DFT results

tetragonal silver tetraiodocadmate in I-42m, (101) face, slab thickness = 11.3 Å
functional: hybrid DFT (HSE06)
γ_surf: 0.07 J/m²

BaPt2Al2 in P4/nmm, (100) face, slab thickness = 11.1 Å
functional: PBEsol+SOC
remark: doubtful: it includes the strain energy of another functional's geometry
γ_surf: 0.97 J/m²

Ti3Ni2 in P4/mmm, (101) face, slab thickness = 8.7 Å
functional: DFT (r2SCAN)
γ_surf: 2.19 J/m²

In2Ga2AlSb5 in I-4m2, (100) surface, 4.4 Å film
functional: HSE12s
remark: doubtful: it includes the strain energy of another functional's geometry
γ_surf: 0.42 J/m²

Pd3Cu in P63/mmc, (0001) face, slab thickness = 4.4 Å
functional: PET-MAD-S 1.6 (machine-learned potential)
γ_surf: 1.57 J/m²

Sc2Te in C2/m, (100) face, slab thickness = 22.5 Å
functional: DFT (LDA)
remark: doubtful: it includes the strain energy of another functional's geometry
γ_surf: 0.69 J/m²

CrPd8 in I4/mmm, (100) face, slab thickness = 4.1 Å
functional: DFT (r2SCAN)
remark: not the ground state; doubtful
γ_surf: 1.83 J/m²

diiron trioxide in R-3c, (0001) face, slab thickness = 6.6 Å
functional: DFT (PBEsol)
remark: doubtful
γ_surf: 1.40 J/m²
measured: Fe2O3 (R-3c): mean surface energy 1.357 J/m²

Ti2GeN in R-3m, (11-20) face, slab thickness = 4.5 Å
functional: DFT (r2SCAN)
γ_surf: 1.86 J/m²

BiSb3Te6 in Imm2, (100) face, slab thickness = 4.3 Å
functional: hybrid DFT (HSE06)
remark: doubtful: it includes the strain energy of another functional's geometry
γ_surf: 0.09 J/m²

BaZn2 in Imma, (110) surface, 10.5 Å film
functional: PET-MAD-S 1.6 (machine-learned potential)
γ_surf: 0.60 J/m²

MgSnP in P4/nmm, (100) surface, 13.1 Å film
functional: DFT (LDA)
remark: doubtful: it includes the strain energy of another functional's geometry
γ_surf: 0.57 J/m²

CoAl12 in Im-3, (001) face, slab thickness = 11.1 Å
functional: DFT (PBEsol)
γ_surf: 1.13 J/m²

TiIr2In in P4/mmm, (110) face, slab thickness = 8.4 Å
functional: DFT (PBEsol)
γ_surf: 2.02 J/m²

Ti2RhC in R-3m, (11-20) face, slab thickness = 4.4 Å
functional: DFT (PBEsol)
γ_surf: 2.75 J/m²

Zn2TaN3 in Cmc21, (100) face, slab thickness = 14.6 Å
functional: SCAN
remark: doubtful: it includes the strain energy of another functional's geometry
γ_surf: 1.13 J/m²